Computed values

rhombohedral LaAlO3 (space group R-3c), Ru on La's site / DD-RSH-CAM (remark: less sure for a partly filled d or f shell; r2SCAN misplaces the host's 4f levels; a charge may not be stable; the host's gap may be too wide) / transition level above valence band (-2/-3): 6.39 eV / transition level below conduction band (-2/-3): 0.02 eV
gaseous ScCp2(SiH3), name: bis(cyclopentadienyl)(silyl)scandium / ωB97X-D3(BJ) / shortest Sc-C distance (center to ligand): 2.432 Å / longest Sc-C distance (center to ligand): 2.446 Å / Sc-Si distance: 2.691 Å / Cp-Sc-Cp angle: 141 degrees / smallest Cp-Sc-Si angle: 107 degrees / largest Cp-Sc-Si angle: 111 degrees
hydrolysis of the In–P bond in the InP cluster model In(OH)$_{2}$(H$_{2}$O)-PH$_{2}$ by H2O in aqueous solution, hydrolysis in pure H₂O, 2 explicit waters in addition to the reactants / LC-ωPBE-D3(BJ)/SMD//B3LYP-D4 (remark: this method missed its lab check; includes the metal's uptake of water; the metal may hold too few waters) / Gibbs energy of the second transition state relative to the separated reactants (In-P breaks, 25 °C): 36.2 kJ/mol / Gibbs energy of the product complex relative to the separated reactants (25 °C): 26.9 kJ/mol
MoCl$_{5}$* → MoCl$_{4}$* + Cl* step on Si-terminated Mo$_{3}$Si(110) at a N(CH$_{3}$)$_{2}$ precoverage of 3.0 nm⁻², 1.35 nm² surface supercell / harmonic transition-state theory on rev-vdW-DF2 (remark: this method missed its lab check on clean surfaces' barriers; the layer rearranges into a higher form than its reference, and a lower one may exist; may be too fast, as any rise to the separated fragments isn't counted) / log10 of the forward rate constant in s⁻¹ (200 °C): 10.8 / log10 of the forward rate constant in s⁻¹ (300 °C): 11.2 / log10 of the forward rate constant in s⁻¹ (400 °C): 11.4 / log10 of the reaction probability per collision from the gas (300 °C, if the layer doesn't block it): 0.0
ferroelectric orthorhombic HfO$_{2}$, pair made of scandium substituting for hafnium and carbon substituting for oxygen (Sc$_{Hf}$–C$_{O}$), charge 0, spin 1/2, on the O site with 3 Hf at a mean 2.10 Å, about C1 symmetry, nucleus: C with 1 O at 1.42 Å, 1 Sc at 2.21 Å and 3 Hf at 2.21 to 2.75 Å, part of the defect and with the most spin / r2SCAN on HSE06 geometries (remark: this charge is never the stable one; the electron may be partly the host's own; in a test radical the isotropic part was over 25% off the all-electron value) / isotropic ¹³C hyperfine coupling a: 94.2 MHz / axial ¹³C hyperfine coupling b (A∥ = a + 2b): 58.8 MHz
monoclinic Ga$_{2}$O$_{3}$, selenium substituting for oxygen (Se$_{O}$), O site type: 3 × Ga at mean 1.91 Å, spin polarization 0 μB at q = +4 and 1 μB at q = +3, metastable minimum used for q = +4 / HISS (remark: it has rearranged away from the named sites; a lower electronic state was found; one charge is never the lowest (negative U); such values missed their lab check) / relaxation energy (charge +4, from the geometry of charge +3): 2.82 eV / Huang Rhys factor (charge +4, from the geometry of charge +3): 54 / effective phonon energy (charge +4, along the +4/+3 configuration coordinate): 50 meV / relaxation energy (charge +3, from the geometry of charge +4): 2.26 eV / Huang Rhys factor (charge +3, from the geometry of charge +4): 83 / effective phonon energy (charge +3, along the +4/+3 configuration coordinate): 25 meV
non-crystalline Ga-Zn oxide of metal composition Ga:Zn = 1:5, Ga atom (neighbours O at 1.85, 1.86 and 1.88 Å; nearest metal Zn at 2.89 Å; 1.75 Å from the defect) with the most spin in its sphere at an O vacancy with one H 2.4 Å away (charge 0; as H on metal; the missing O was bonded to 1 Ga and 3 Zn; the metals nearest to the vacant site are Ga at 1.7 Å, Zn at 2.1 Å, Zn at 2.1 Å, Zn at 2.5 Å and Ga at 3.2 Å) / LAK on r2SCAN geometries (remark: not checked against measurements; a learned potential made the glass; the isotropic part lacks core polarization; this form is never the stable one in HSE06) / isotropic ⁶⁹Ga hyperfine coupling: 2250 MHz / principal ⁶⁹Ga hyperfine value (smallest in size): 2172 MHz / principal ⁶⁹Ga hyperfine value (middle in size): 2173 MHz / principal ⁶⁹Ga hyperfine value (largest in size): 2405 MHz
wurtzite GaN (space group No. 186), pair made of a gallium monovacancy and manganese substituting for gallium (V$_{Ga}$–Mn$_{Ga}$), charge +2, spin 5/2, about Cs symmetry, nucleus: Ga with 4 N at 1.93 to 1.95 Å, 5.17 Å from the atom with the most spin / hybrid DFT (HSE06) (remark: a state with opposed spins is lower; the ground state is unsure) / quadrupole coupling eQVzz/h of ⁶⁹Ga: 11.1 MHz / field-gradient asymmetry η: 0.27 / net spin on the atom (in its Voronoi cell): -0.004 electrons / net s spin on the atom (in its PAW sphere): -0.006 electrons / net p spin on the atom (in its PAW sphere): -0.011 electrons / net d spin on the atom (in its PAW sphere): 0.009 electrons
Aurivillius-phase SrBi2Ta2O9 (space group Cmc21), Er on Bi's site, with the pure elements as reservoirs / hybrid DFT (HSE06) (remark: the guest's 4f shell is frozen; not checked against measurements) / formation energy with Fermi level in mid gap: -5.88 eV / most stable charge with Fermi level in mid gap: 0.00 e / formation energy with Fermi level at valence band top (charge 0): -5.88 eV
reaction Ti(CH3)2Cp2* → Ti(CH3)2(Cp)* + (Cp)* on Si-terminated C49-TiSi2(021) (axes a < c < b) / RPBE//rev-vdW-DF2 (remark: this method puts whole depositions too far uphill) / reaction energy (each species adsorbed separately): 0.50 eV
zircon-type ZrSiO$_{4}$, oxygen divacancy (V$_{O}$–V$_{O}$), q = -3, S = 1/2, approximately C1 symmetry / PBEsol on HSE06 geometries / net spin on all the O atoms: 0.21 electrons / net spin on all the Si atoms: 0.09 electrons / net spin on all the Zr atoms: 0.70 electrons
HfZrO$_{4}$ (space group No. 7), pair made of interstitial hydrogen and tungsten substituting for hafnium (H$_{i}$–W$_{Hf}$), polar orthorhombic phase, Hf and Zr in alternate (001) planes, charge -2, C1 symmetry, local vibrational mode: the highest of 3, mainly a stretch of W-H / RPBE at r2SCAN's lattice / harmonic wavenumber: 1961 cm-1